Computed values

PBEsol on HSE06 geometries predicts that a complex of a manganese-on-gallium substitution and an arsenic-on-nitrogen substitution in wurtzite gallium nitride (charge +2, spin 1, about C3v symmetry, nucleus: Ga with 4 N at 1.93 to 2.03 Å, 3.26 Å from the atom with the most spin, mean of 6 alike) (remark: the isotropic part lacks core polarization) has an isotropic ⁶⁹Ga hyperfine coupling a of 19.3 MHz and an axial ⁶⁹Ga hyperfine coupling b (A∥ = a + 2b) of 1.23 MHz.